First-principles data

Crystal & Symmetry & Case & Method & Longest distance from Pd to its first shell of neighbours [Å] & Mean transverse strain [%] \\
\hline
orthorhombic PtPdSi2 & Pmn21, orthorhombic & -1% [100] uniaxial strain & DFT (LDA) & 2.879 & 0.375 \\
monoclinic PtPdGe2 & P21/m, monoclinic & +1.5% [010] uniaxial strain & DFT (PBEsol) & 2.953 & -0.583 \\